Computed values

| crystal | system | theory | remark | length of the newly formed O–H bond in the product [Å] |
|---|---|---|---|---|
| α-cristobalite SiO2 (101) slab, NH2 coverage 4.9 nm⁻² | etch step (*O)SiF3 + HF(g) → *OH + SiF4(g) (HF breaking the last Si-O back bond; once the site has reacted with 2 HF), in-plane cell area of 1.63 nm² | r²SCAN+rVV10 | the surface is metastable, as it has a lower form | 0.97 |